We ran transition-state theory on HSE06-D3(BJ)//r²SCAN+rVV10 on the reaction O-H* + Hf(NMe2)4 → O-Hf(NMe2)3* + HNMe2 (Hf(NMe2)4 = tetrakis(dimethylamido)hafnium) at a full inhibitor layer of imidazole (bound by imidazole + OH* → C3H3N2* + H2O; 3.3 per nm²), less one molecule per cell, on a-HfO₂ with a surface OH coverage of 6.7 per nm² (in-plane cell area 1.19 nm², pressure of the gas 10 Pa) (remark: not checked against measurements; from a constrained structure, not a true saddle; one patch of a glass that a learned potential made; with estimated vibrations) and found that its common logarithm of the forward reaction rate coefficient (per second, from the adsorbed state) at 250 °C is 7.8. When the reaction O-[C3H9Si]* + GaCl3 → O-GaCl2* + [C3H9Si]Cl at a full inhibitor layer of (dimethylamino)trimethylsilane (bound by SiMe3(NMe2) + H* → SiC3H9* + C2H7N; 2.8 per nm²), less one molecule per cell, on a-SiO₂ with a surface OH coverage of 4.1 per nm² (in-plane cell area 1.45 nm², pressure of the gas 10 Pa) is calculated with transition-state theory on optB88-vdW//r²SCAN+rVV10 (remark: not checked against measurements; one patch of a glass that a learned potential made; the slab has a lower form; with estimated vibrations), the common logarithm of the forward reaction rate coefficient (per second, from the adsorbed state) at 250 °C is -1.9.